With DFT (PBEsol), we obtain for BaLaIr2Ge6 (space group Amm2) (on the lattice of BaSrIr2Ge6) an average nearest-neighbor distance of 2.609 Å and a mean distance d_avg of the 17 nearest atoms from the La site of 3.394 Å.
Calculations on Sr2Bi2O7 (space group Imma) (-1.6% uniaxial strain along [001]) with r2SCAN meta-GGA (remark: without LO-TO splitting) yield a highest phonon wavenumber at q = 0 (without LO–TO splitting) of 681 cm⁻¹.